Simulation summary

Compound; System; Theory; Remark; Nearest Ru neighbour distance from the Sn solute [angstrom]; Nearest Mo neighbour distance from the Sn solute [angstrom]; Q_Bader(Sn solute) [e]; Voronoi cell volume of the Sn solute [Å3]
Sn at the coincidence interface of Mo(110) with Ru(0001); most stable site, one solute atom per 1.05 nm², matched at 15:16 surface cells, rotated by 24.7°, Ru strained by 3% and 0.9%; DFT (r2SCAN); an idealized interface, with no sites tried inside the Ru; 2.55; 2.73; -0.05; 17.0